Simulation summary

r²SCAN run on MgCuAs (F-43m, cubic) finished: density = 5.35 g/cm³, energy above competing phases = 52 meV/atom, cohesive energy = 3.22 eV/atom
r²SCAN run on RbSO3Br (P-3m1, trigonal) finished: volume = 30 Å³ per atom
PBEsol, Reuss's bound at 300 K run on Ru2NbAl (Fm-3m) finished: Reuss bulk modulus at 300 K by PBEsol = 243 GPa
r2SCAN+rVV10 run on Zn2AlTeCl5 (P1, triclinic) finished: formation energy = -1.3 eV per atom
HSE run on K2Sc2Se3S (P21/m, monoclinic) finished: calculated least direct gap = 2.32 eV
HSE run on NaSi2N3 (Cmc21) finished: calculated band gap = 5.8 eV
vdW-DF-cx run on NbSbS2 (P63/mmc) finished: magnetic moment = 0.0 μB per atom
r²SCAN run on maleevite (BaSi2B2O8) finished: formation energy = -3.0 eV per atom